Calculated properties

Within HSE06//r²SCAN+rVV10, H-covered Si(111) at 7.8 H atoms/nm², starting from the clean (2×2) reconstruction with adatoms and rest atoms (1.53 nm² cell) (remark: a rebuilt layer, which a real surface needn't reach; r2SCAN+rVV10 missed its lab check on level shifts) is found to have an E_VBM − E_vac of the slab of -5.12 eV and an absolute conduction band edge energy of the slab (vacuum scale) of -3.41 eV.

The etch step (*O)3Si(OH) + H2O(g) → (*O)2Si(OH)2 + *OH (H2O breaking the Si-O back bond) on a-SiO2 slab carrying 1.4 free OH per nm² of surface (at the Si that starts bonded to O at 1.62, O at 1.64, O at 1.64 and O at 1.66 Å, whose 1.66 Å bond breaks, 1.45 nm² cell) was studied in r²SCAN+rVV10 (remark: one patch of a glass that a learned potential made; one site of one small amorphous model; the surface is metastable, as it has a lower form), where its highest occupied level of the slab relative to the vacuum level before reaction equals -8.00 eV and its slab LUMO energy vs. vacuum before the reaction step equals -2.21 eV.